Q: What does HSE06 hybrid DFT give for an O vacancy near the interface of orthorhombic Hf0.5Zr0.5O2(100) on amorphous SiO2 (0.7 Å into the orthorhombic Hf0.5Zr0.5O2 from interface 1) (remark: one site in one model; a lower state of another sort isn't counted; this method missed its lab check)?
A: The ε(+2/+1) above the valence band of orthorhombic-phase Hf0.5Zr0.5O2 is 4.43 eV.